Relaxed structures from a DFT study of SiHCH3 adsorbed on Mo/Si-terminated tetragonal MoSi2(110)

They can include metastable forms and reference structures, such as a clean host or a free molecule. Learned potentials proposed many of the starting structures, and made any amorphous part.

A slab (CH4Mo28Si57), relaxed in rev-vdW-DF2 with the first 42 atoms held:
90
Lattice="12.0174 0 0 -6.0044 10.4182 0 0 0 25" pbc="T T F"
Si 10.746 0.245 6
Mo 8.155 0.744 6
Si 5.564 1.243 6
Si 3.021 1.733 6
Mo 0.43 2.232 6
Si 9.857 2.732 6
Si 7.314 3.222 6
Mo 4.723 3.721 6
Si 2.132 4.22 6
Si -0.411 4.71 6
Mo -3.002 5.209 6
Si 6.424 5.708 6
Si 3.881 6.198 6
Mo 1.29 6.697 6
Si -1.301 7.197 6
Si -3.844 7.686 6
Mo 5.583 8.186 6
Si 2.992 8.685 6
Si 0.449 9.175 6
Mo -2.142 9.674 6
Si -4.733 10.173 6
Mo 0 0 8.274
Si 9.426 0.499 8.274
Si 6.884 0.989 8.274
Mo 4.293 1.488 8.274
Si 1.702 1.988 8.274
Si -0.841 2.477 8.274
Mo 8.585 2.977 8.274
Si 5.994 3.476 8.274
Si 3.451 3.966 8.274
Mo 0.86 4.465 8.274
Si -1.731 4.964 8.274
Si 7.744 5.454 8.274
Mo 5.153 5.953 8.274
Si 2.562 6.452 8.274
Si 0.019 6.942 8.274
Mo -2.572 7.441 8.274
Si 6.854 7.941 8.274
Si 4.312 8.431 8.274
Mo 1.721 8.93 8.274
Si -0.871 9.429 8.274
Si -3.413 9.919 8.274
Si 10.761 0.236 10.549
Si 5.548 1.243 10.549
Mo 0.429 2.235 10.508
Mo 4.721 3.726 10.507
Mo -3 5.218 10.499
Mo 1.291 6.699 10.516
Mo 5.59 8.18 10.508
Mo -2.147 9.671 10.509
Mo 8.152 0.73 10.612
Si 3.008 1.74 10.554
Si 9.858 2.74 10.589
Si 7.316 3.23 10.588
Si 2.132 4.222 10.559
Si -0.417 4.711 10.557
Si 6.427 5.706 10.56
Si 3.876 6.2 10.572
Si -1.294 7.194 10.573
Si -3.843 7.683 10.565
Si 3.006 8.672 10.585
Si 0.433 9.169 10.586
Si -4.718 10.17 10.554
Mo 4.256 1.507 12.698
Mo 0.859 4.472 12.703
Mo 5.156 5.953 12.715
Mo -2.577 7.425 12.716
Mo -5.965 10.407 12.696
Si 9.6 0.54 12.849
Si 6.74 1.089 12.848
Si 1.676 1.992 12.818
Si -0.782 2.489 12.846
Mo 8.591 2.999 12.755
Si 5.944 3.504 12.835
Si 3.458 3.978 12.801
Si -1.754 4.962 12.795
Si 7.764 5.439 12.795
Si 2.528 6.457 12.834
Si 0.056 6.936 12.837
Si 6.84 7.937 12.813
Si 4.371 8.419 12.833
Mo 1.715 8.896 12.795
Si -0.932 9.435 12.84
Si -3.382 9.915 12.828
Si 8.087 0.385 14.548
H 1.732 9.031 14.621
C 8.132 0.599 16.413
H 8.363 1.64 16.675
H 7.156 0.328 16.842
H 2.895 10.357 16.845

A slab (CH4Mo28Si57), relaxed in rev-vdW-DF2 with the first 42 atoms held:
90
Lattice="12.0174 0 0 -6.0044 10.4182 0 0 0 25" pbc="T T F"
Si 10.746 0.245 6
Mo 8.155 0.744 6
Si 5.564 1.243 6
Si 3.021 1.733 6
Mo 0.43 2.232 6
Si 9.857 2.732 6
Si 7.314 3.222 6
Mo 4.723 3.721 6
Si 2.132 4.22 6
Si -0.411 4.71 6
Mo -3.002 5.209 6
Si 6.424 5.708 6
Si 3.881 6.198 6
Mo 1.29 6.697 6
Si -1.301 7.197 6
Si -3.844 7.686 6
Mo 5.583 8.186 6
Si 2.992 8.685 6
Si 0.449 9.175 6
Mo -2.142 9.674 6
Si -4.733 10.173 6
Mo 0 0 8.274
Si 9.426 0.499 8.274
Si 6.884 0.989 8.274
Mo 4.293 1.488 8.274
Si 1.702 1.988 8.274
Si -0.841 2.477 8.274
Mo 8.585 2.977 8.274
Si 5.994 3.476 8.274
Si 3.451 3.966 8.274
Mo 0.86 4.465 8.274
Si -1.731 4.964 8.274
Si 7.744 5.454 8.274
Mo 5.153 5.953 8.274
Si 2.562 6.452 8.274
Si 0.019 6.942 8.274
Mo -2.572 7.441 8.274
Si 6.854 7.941 8.274
Si 4.312 8.431 8.274
Mo 1.721 8.93 8.274
Si -0.871 9.429 8.274
Si -3.413 9.919 8.274
Mo 8.16 0.747 10.51
Mo 0.423 2.238 10.508
Mo 4.722 3.719 10.516
Mo 9.013 5.2 10.499
Mo 1.292 6.693 10.507
Mo 5.584 8.183 10.508
Si 0.465 9.175 10.549
Si -4.748 10.182 10.548
Si 10.732 0.249 10.554
Si 5.58 1.249 10.587
Si 3.007 1.746 10.585
Si 9.856 2.735 10.565
Si 7.307 3.224 10.573
Si 2.137 4.218 10.572
Si -0.414 4.713 10.56
Si 6.43 5.707 10.557
Si 3.881 6.196 10.559
Si -1.303 7.188 10.588
Si -3.845 7.678 10.589
Si 3.005 8.678 10.554
Mo -2.139 9.689 10.612
Mo 11.978 0.011 12.696
Mo 8.59 2.994 12.716
Mo 0.857 4.466 12.715
Mo 5.154 5.946 12.703
Mo 1.757 8.911 12.698
Si 9.395 0.503 12.828
Si 6.946 0.984 12.841
Mo 4.298 1.522 12.796
Si 1.642 1.999 12.833
Si -0.827 2.481 12.813
Si 5.957 3.483 12.837
Si 3.485 3.961 12.834
Si -1.751 4.98 12.795
Si 7.767 5.457 12.795
Si 2.555 6.441 12.801
Si 0.07 6.914 12.835
Mo -2.577 7.42 12.755
Si 6.795 7.929 12.845
Si 4.337 8.427 12.818
Si -0.727 9.33 12.848
Si -3.587 9.878 12.847
Si -2.075 10.033 14.548
H 4.278 1.388 14.621
C -2.118 9.815 16.413
H -2.321 8.767 16.67
H 3.099 0.032 16.845
H -1.151 10.112 16.844

A slab (CH4Mo28Si57), relaxed in rev-vdW-DF2 with the first 42 atoms held:
90
Lattice="12.0174 0 0 -6.0044 10.4182 0 0 0 25" pbc="T T F"
Si 10.746 0.245 6
Mo 8.155 0.744 6
Si 5.564 1.243 6
Si 3.021 1.733 6
Mo 0.43 2.232 6
Si 9.857 2.732 6
Si 7.314 3.222 6
Mo 4.723 3.721 6
Si 2.132 4.22 6
Si -0.411 4.71 6
Mo -3.002 5.209 6
Si 6.424 5.708 6
Si 3.881 6.198 6
Mo 1.29 6.697 6
Si -1.301 7.197 6
Si -3.844 7.686 6
Mo 5.583 8.186 6
Si 2.992 8.685 6
Si 0.449 9.175 6
Mo -2.142 9.674 6
Si -4.733 10.173 6
Mo 0 0 8.274
Si 9.426 0.499 8.274
Si 6.884 0.989 8.274
Mo 4.293 1.488 8.274
Si 1.702 1.988 8.274
Si -0.841 2.477 8.274
Mo 8.585 2.977 8.274
Si 5.994 3.476 8.274
Si 3.451 3.966 8.274
Mo 0.86 4.465 8.274
Si -1.731 4.964 8.274
Si 7.744 5.454 8.274
Mo 5.153 5.953 8.274
Si 2.562 6.452 8.274
Si 0.019 6.942 8.274
Mo -2.572 7.441 8.274
Si 6.854 7.941 8.274
Si 4.312 8.431 8.274
Mo 1.721 8.93 8.274
Si -0.871 9.429 8.274
Si -3.413 9.919 8.274
Mo 8.159 0.747 10.514
Mo 0.425 2.236 10.511
Mo 4.722 3.718 10.523
Mo -3.003 5.211 10.514
Mo 1.292 6.695 10.512
Mo 5.584 8.183 10.515
Si -4.747 10.179 10.543
Si 10.74 0.246 10.568
Si 5.575 1.247 10.574
Si 3.009 1.742 10.57
Si 9.857 2.735 10.569
Si 7.313 3.224 10.572
Si 2.13 4.221 10.57
Si -0.413 4.712 10.57
Si 6.424 5.706 10.566
Si 3.881 6.196 10.568
Si -1.299 7.193 10.575
Si -3.845 7.684 10.573
Si 2.997 8.683 10.565
Si 0.457 9.177 10.565
Mo -2.133 9.683 10.551
Mo 12.008 -0.001 12.715
Mo 8.589 2.983 12.721
Mo 0.861 4.465 12.723
Mo 5.151 5.944 12.719
Mo -2.58 7.443 12.732
Mo 1.73 8.926 12.712
Si -3.473 9.913 12.746
Si 9.397 0.503 12.831
Si 6.917 0.986 12.829
Mo 4.281 1.481 12.756
Si 1.666 1.987 12.843
Si -0.816 2.472 12.821
Si 5.964 3.468 12.843
Si 3.472 3.949 12.835
Si -1.759 4.974 12.826
Si 7.766 5.447 12.818
Si 2.547 6.455 12.818
Si 0.062 6.926 12.827
Si 6.819 7.93 12.838
Si 4.337 8.428 12.825
Si -0.862 9.359 12.851
Si 4.21 0.153 14.87
H -3.059 10.034 15.51
H 6.563 0.013 15.765
C -0.446 10.226 16.163
H -0.489 9.189 16.525
H 5.382 0.477 17.022

A slab (CH4Mo28Si57), relaxed in rev-vdW-DF2 with the first 42 atoms held:
90
Lattice="12.0174 0 0 -6.0044 10.4182 0 0 0 25" pbc="T T F"
Si 10.746 0.245 6
Mo 8.155 0.744 6
Si 5.564 1.243 6
Si 3.021 1.733 6
Mo 0.43 2.232 6
Si 9.857 2.732 6
Si 7.314 3.222 6
Mo 4.723 3.721 6
Si 2.132 4.22 6
Si -0.411 4.71 6
Mo -3.002 5.209 6
Si 6.424 5.708 6
Si 3.881 6.198 6
Mo 1.29 6.697 6
Si -1.301 7.197 6
Si -3.844 7.686 6
Mo 5.583 8.186 6
Si 2.992 8.685 6
Si 0.449 9.175 6
Mo -2.142 9.674 6
Si -4.733 10.173 6
Mo 0 0 8.274
Si 9.426 0.499 8.274
Si 6.884 0.989 8.274
Mo 4.293 1.488 8.274
Si 1.702 1.988 8.274
Si -0.841 2.477 8.274
Mo 8.585 2.977 8.274
Si 5.994 3.476 8.274
Si 3.451 3.966 8.274
Mo 0.86 4.465 8.274
Si -1.731 4.964 8.274
Si 7.744 5.454 8.274
Mo 5.153 5.953 8.274
Si 2.562 6.452 8.274
Si 0.019 6.942 8.274
Mo -2.572 7.441 8.274
Si 6.854 7.941 8.274
Si 4.312 8.431 8.274
Mo 1.721 8.93 8.274
Si -0.871 9.429 8.274
Si -3.413 9.919 8.274
Mo 8.162 0.74 10.505
Si 5.58 1.25 10.547
Mo 0.433 2.234 10.516
Mo 4.726 3.722 10.491
Mo -2.999 5.214 10.534
Si 3.866 6.191 10.547
Mo 1.288 6.699 10.506
Mo 5.574 8.184 10.539
Si 10.754 0.24 10.58
Si 3.024 1.75 10.555
Si 9.864 2.73 10.556
Si 7.317 3.213 10.559
Si 2.129 4.228 10.56
Si -0.419 4.711 10.572
Si 6.424 5.693 10.561
Si -1.296 7.197 10.568
Si -3.862 7.694 10.603
Si 2.994 8.682 10.572
Si 0.444 9.176 10.574
Mo -2.145 9.668 10.556
Si -4.733 10.166 10.608
Mo 4.348 1.55 12.688
Mo 8.605 2.95 12.707
Mo 0.846 4.476 12.716
Mo 5.101 5.899 12.691
Mo 1.716 8.935 12.714
Mo 0.035 0.007 12.782
Si 9.421 0.484 12.796
Si 6.915 0.985 12.802
Si 1.678 2.049 12.835
Si -0.828 2.457 12.804
Si 6.001 3.502 12.795
Si 3.448 3.948 12.786
Si 7.755 5.385 12.849
Si 2.517 6.46 12.806
Si 0.018 6.941 12.824
Mo -2.596 7.412 12.811
Si -3.322 10.191 12.85
Si -1.756 4.982 12.853
Si 6.697 7.756 12.851
Si 4.284 8.396 12.872
Si -0.857 9.468 12.865
Si -4.082 8.788 14.431
H -2.556 7.466 14.599
C -4.225 8.901 16.299
H -5.048 9.565 16.589
H -4.401 7.896 16.71
H -3.28 9.29 16.709

A slab (CH4Mo28Si57), relaxed in rev-vdW-DF2 with the first 42 atoms held:
90
Lattice="12.0174 0 0 -6.0044 10.4182 0 0 0 25" pbc="T T F"
Si 10.746 0.245 6
Mo 8.155 0.744 6
Si 5.564 1.243 6
Si 3.021 1.733 6
Mo 0.43 2.232 6
Si 9.857 2.732 6
Si 7.314 3.222 6
Mo 4.723 3.721 6
Si 2.132 4.22 6
Si -0.411 4.71 6
Mo -3.002 5.209 6
Si 6.424 5.708 6
Si 3.881 6.198 6
Mo 1.29 6.697 6
Si -1.301 7.197 6
Si -3.844 7.686 6
Mo 5.583 8.186 6
Si 2.992 8.685 6
Si 0.449 9.175 6
Mo -2.142 9.674 6
Si -4.733 10.173 6
Mo 0 0 8.274
Si 9.426 0.499 8.274
Si 6.884 0.989 8.274
Mo 4.293 1.488 8.274
Si 1.702 1.988 8.274
Si -0.841 2.477 8.274
Mo 8.585 2.977 8.274
Si 5.994 3.476 8.274
Si 3.451 3.966 8.274
Mo 0.86 4.465 8.274
Si -1.731 4.964 8.274
Si 7.744 5.454 8.274
Mo 5.153 5.953 8.274
Si 2.562 6.452 8.274
Si 0.019 6.942 8.274
Mo -2.572 7.441 8.274
Si 6.854 7.941 8.274
Si 4.312 8.431 8.274
Mo 1.721 8.93 8.274
Si -0.871 9.429 8.274
Si -3.413 9.919 8.274
Si 10.761 0.246 10.544
Mo 0.435 2.235 10.511
Mo 4.718 3.724 10.513
Mo 9.015 5.206 10.526
Mo 1.291 6.699 10.514
Mo 5.583 8.185 10.514
Mo -2.142 9.671 10.516
Mo 8.151 0.755 10.55
Si 5.557 1.248 10.564
Si 3.017 1.734 10.567
Si 9.87 2.736 10.571
Si 7.304 3.229 10.57
Si 2.131 4.222 10.569
Si -0.409 4.713 10.572
Si 6.425 5.708 10.574
Si 3.882 6.198 10.563
Si -1.298 7.196 10.571
Si -3.844 7.685 10.57
Si 2.994 8.682 10.572
Si 0.447 9.172 10.576
Si -4.727 10.171 10.566
Si 9.478 0.468 12.747
Mo 4.285 1.488 12.713
Mo 0.862 4.47 12.722
Mo 5.147 5.953 12.722
Mo -2.572 7.435 12.721
Mo 1.728 8.928 12.732
Mo -5.995 10.415 12.713
Si 6.855 0.934 12.843
Si 1.673 1.989 12.826
Si -0.809 2.474 12.849
Mo 8.589 2.962 12.754
Si 5.96 3.479 12.821
Si 3.471 3.958 12.823
Si -1.761 4.956 12.841
Si 2.543 6.451 12.81
Si 0.05 6.946 12.825
Si 6.827 7.936 12.822
Si 4.343 8.419 12.835
Si -0.915 9.423 12.835
Si -3.389 9.916 12.823
Si 7.772 5.439 12.851
Si 8.212 1.712 14.872
H 9.204 0.759 15.507
H 5.959 2.401 15.772
C 6.824 1.846 16.162
H 6.493 0.857 16.508
H 7.224 2.394 17.031
